Computed values

In–O bond cleavage by F⁻ in the indium silicate cluster model In(OH)2(H2O)-OSi(OH)3 in aqueous solution, extra explicit waters: 3, etchant: 1 M, path: new group binds to the metal first; ωB97M-V/C-PCM//B3LYP-D4 (remark: this method missed its lab check; the change with temperature is unreliable; the metal has fewer neighbors than in many solids, so may react far more easily than its film; the metal may hold too few waters; ωB97M-V's barriers on metals are below measured ones; forms with a further bridge, which can be much lower, were left out); log10 of the Eyring rate per bond in s⁻¹ (80 °C, 1 mol/L of etchant): 7.7
Sr and Ge co-doped wurtzite GaN (8.33% and 8.33% of cation sites, respectively), zero external stress, random alloy modelled by one Ga40Sr4Ge4N48 SQS; r2SCAN+rVV10; effective coordination number of N: 3.7; mean bond length of N: 1.947 Å